Calculated properties

| Compound | Symmetry | System | Functional | Remark | Result |
|---|---|---|---|---|---|
| Sc4GeTe3 | Pm-3m | Immm order with 50% unlike pairs | MACE-MPA-0 (machine-learned potential) | - | transverse speed of sound in a polycrystal 2.651 km/s; elastic Debye temperature 301.8 K |
| SrMg₂Sb₂O₈ | No. 148 | +2.25% (0001) biaxial strain, out-of-plane dimension fixed | DFT-PBEsol | - | mean electron mass 0.33 m_e |
| MgCd₃Te₄ | No. 7 | - | DFT-PBEsol | - | energy of formation -0.48 eV/atom |
| ScZrTaO₆ | No. 102 | +1.5% [001]/[110] shear strain | mBEEF | - | hole mass (harmonic mean over directions) 2.149 m_e |
| CdB2O4 | I4/m | -2.4% uniaxial strain along [001] | DFT-r2SCAN | - | volume 10.0 Å³/atom |
| Sc₃Au₅ | No. 123 | - | PET-OMat-S (machine-learned potential) | - | energy of formation -0.82 eV/atom |
| CrPt₅P | No. 123 | parallel magnetic moments | AM05 | - | density of states within about 0.4 eV of the Fermi level 0.746 states/eV per atom; spin polarisation near the Fermi level 71.34 %; largest spin moment on one atom 2.984 μB |
| C16H24Cl2N2O4 | P-1 | +1% biaxial strain in the (001) plane | r2SCAN+D3(BJ)-ATM | - | energy relative to the unstrained cell 0.120 meV/atom; mean in-plane stress, positive in tension 0.220 GPa |
| CuV₃O₈ | No. 12 | -0.5% equibiaxial strain in (010) | DFT-r2SCAN | - | longest distance from Cu to its first shell of neighbours 1.877 Å; strain normal to the (010) plane 0.531 % |
| B₃AlAs₄ | No. 38 | - | DFT-r2SCAN | - | bulk modulus 112 GPa |
| Ti₃Pt₂NiSi₃ | No. 156 | - | DFT (LDA) | doubtful: the result may have an error that comes from the set-up or the analysis | mean electron mass 0.82 m_e |
| Hf₅In₂N₃ | No. 166 | - | DFT-PBEsol | - | density of states within about 0.2 eV of the Fermi level 0.368 states/eV per atom |
| TiSSe | I212121 | +1% uniaxial strain along [010] | GFN1-xTB (tight binding) | doubtful: it relaxed to a cell whose proportions differ from the given one's by over 8% | volume 23.5 Å³/atom |
| Ti₄Mo₃ | No. 8 | - | SOGGA | doubtful: it includes the strain energy of another functional's geometry | energy of formation -0.08 eV/atom |
| V3Se4 | P-1 | +1.5% uniaxial strain along [001], other dimensions held | DFT-r2SCAN | - | computed band gap 0.00 eV |
| K2YAsO4 | P2/m | - | DFT-r2SCAN | - | energy of formation -2.09 eV/atom |